Simulation summary

the sodium gadolinium oxide NaGdO2 [I41/amd] was studied in hybrid DFT (HSE06), where its calculated Eg^dir equals 5.44 eV and its calculated Eg (with SOC) equals 5.36 eV.
the silver bismuth tungsten selenide Ag18Bi5WSe18 [P3] was studied in r²SCAN+rVV10, where its net spin moment equals 0.00 Bohr magnetons per atom.
Within DFT (r2SCAN), SmPt3B [P4mm] is found to have a mean atomic volume of 16.1 Å³/atom.
Within DFT (r2SCAN), Fe2Cu2Ga intermetallic [R-3m] is found to have a mean atomic volume of 12.2 Å³/atom.
pyrophyllite dehydroxylate (Al2Si4O11) was studied in r²SCAN+rVV10, where its net spin moment equals 0.00 Bohr magnetons per atom.
Within DFT (r2SCAN), fergusonite LaNbO4 [C2/c] is found to have a G-modulus of 39 GPa and a Young modulus of 103 GPa.
Within DFT (r2SCAN), YCu5Al7 [Imm2] is found to have a bulk modulus B0 of 120 GPa.
Within the study of a defect (r²SCAN+rVV10, along one configuration coordinate), a substitutional Mo impurity at the Cu site (Mo_Cu) in CuGaTeSe [I212121] is found to have a full width at half height of the defect luminescence band at 300 K of 0.17 eV.
Within r²SCAN+rVV10, alpha-AgSO4 [C2/c] is found to have a ρ of 4.48 g/cc, a decomposition energy (negative if stable) of -20 meV/atom and a cohesion energy of 3.99 eV per atom.
Within DFT (r2SCAN), a neutral Ru-site vacancy (V_Ru) in ruthenium germanide RuGe4 [I4/mcm] is found to have a change in total cell magnetization due to one vacancy of 0.00 Bohr magnetons.
A neutral O-site vacancy (V_O) in calcite-type ScBO3 was studied in hybrid DFT (HSE06), where its change in total cell magnetization due to one vacancy equals 0.00 Bohr magnetons.
Within r²SCAN+rVV10, the bismuth osmium oxide Bi5Os2O12 [C2/m] is found to have a net spin moment of 0.00 Bohr magnetons per atom.
Within G0W0 with spin-orbit coupling, the bismuth titanium oxide Bi2TiO5 [Cmc21] is found to have a calculated electronic band gap of 4.06 eV.
Within hybrid DFT (HSE06), HoSc(BO3)2 [R-3] (remark: 4f levels left out) is found to have a calculated Eg^dir of 6.60 eV.
Within r²SCAN, with the LDA for the positron, the silver zinc fluoride Ag2Zn2F7 [Fd-3m] is found to have a bulk positron lifetime of 162.2 ps.
Within r²SCAN+rVV10, Th5OsPt4 [I4/m] is found to have a Wulff shape elongation of 1, an equilibrium crystal shape (ECS) flatness of 1.005, a weighted surface energy γ̄ (Wulff shape) of 1.31 J/m^2, a formation energy of a 5 nm nanoparticle of -0.791 eV per atom and a Wulff crystal sphericity of 0.87.